2H-SiC (P63mc), +1.2% shear strain between [11-20] and [1-100] | DFT-r2SCAN | mean distance to the nearest neighbour: 1.878 Å | shortest distance from Si to its first shell of neighbours: 1.878 Å | longest distance from Si to its first shell of neighbours: 1.897 Å
Ba3HfZrTiO9 (P3m1), (0001) plane strained biaxially by +2%, remaining dimensions unchanged | DFT-HSE06 | mean distance to the nearest neighbour: 2.223 Å | shortest distance from Ti to its first shell of neighbours: 2.007 Å | longest distance from Ti to its first shell of neighbours: 2.020 Å
RbBiSeTe (R3m), fixed RbBiSTe cell | DFT-r2SCAN | mean distance to the nearest neighbour: 3.104 Å | mean distance from the Se site to its 3 nearest neighbours: 2.979 Å
Cu2GaAlSe4 (I-4), +3.6% shear strain between [110] and [001] | DFT-HSE06 | mean distance to the nearest neighbour: 2.413 Å | shortest distance from Se to its first shell of neighbours: 2.393 Å | longest distance from Se to its first shell of neighbours: 2.448 Å
InNiF6 (R-3), uniaxially strained by +3% along [0001], zero transverse strain | DFT-r2SCAN | mean distance to the nearest neighbour: 1.926 Å | shortest distance from In to its first shell of neighbours: 2.088 Å | longest distance from In to its first shell of neighbours: 2.088 Å
Ca3AlO (Pm-3m), -0.5% uniaxial strain along [110] | DFT-r2SCAN | mean distance to the nearest neighbour: 2.606 Å
cubic rhenium trioxide (Pm-3m), uniaxially strained by +1.5% along [111], zero transverse strain | DFT-r2SCAN | mean distance to the nearest neighbour: 1.883 Å | shortest distance from Re to its first shell of neighbours: 1.883 Å | longest distance from Re to its first shell of neighbours: 1.883 Å
Hf2NbSe2Te4 (P3m1), uniaxially strained by +1.5% along [11-20], zero transverse strain | r²SCAN+D3(BJ) | mean distance to the nearest neighbour: 2.780 Å | shortest distance from Se to its first shell of neighbours: 2.676 Å | longest distance from Se to its first shell of neighbours: 2.689 Å
Y2NiAuC (P4/mmm), on the lattice of Y2NiCuC | DFT-r2SCAN | mean distance to the nearest neighbour: 2.323 Å | mean distance from the Au site to its 8 nearest neighbours: 3.061 Å
Cs2GeCl5Br (I4mm), +1.6% uniaxial strain along [110], other dimensions held | DFT-HSE06 | mean distance to the nearest neighbour: 2.648 Å | shortest distance from Br to its first shell of neighbours: 2.486 Å | longest distance from Br to its first shell of neighbours: 2.486 Å
Ti3MoRh2 (P4/mmm), on the lattice of Ti3MoCu2 | DFT-r2SCAN | mean distance to the nearest neighbour: 2.659 Å | mean distance from the Rh site to its 14 nearest neighbours: 2.860 Å
InGaS3 (Cmc21), uniaxially strained by -3% along [100], zero transverse strain | r²SCAN+D3(BJ) | mean distance to the nearest neighbour: 2.315 Å | shortest distance from S to its first shell of neighbours: 2.224 Å | longest distance from S to its first shell of neighbours: 2.646 Å
chromium phosphide (I41md), fixed VP cell | DFT-PBEsol | mean distance to the nearest neighbour: 2.351 Å | mean distance from the Cr site to its 6 nearest neighbours: 2.370 Å
thortveitite-type In2Ge2O7 (C2/m) | DFT-r2SCAN (remark: doubtful: two programs disagree under PBEsol) | mean distance to the nearest neighbour: 1.814 Å
RbLiCdS2 (P3m1), fixed CsLiCdS2 cell | DFT-r2SCAN | mean distance to the nearest neighbour: 2.717 Å | mean distance from the Rb site to its 18 nearest neighbours: 3.919 Å
TlInCl3 (R3), (0001) plane strained biaxially by +1.5%, remaining dimensions unchanged | DFT-PBEsol | mean distance to the nearest neighbour: 2.721 Å | shortest distance from Cl to its first shell of neighbours: 2.523 Å | longest distance from Cl to its first shell of neighbours: 2.568 Å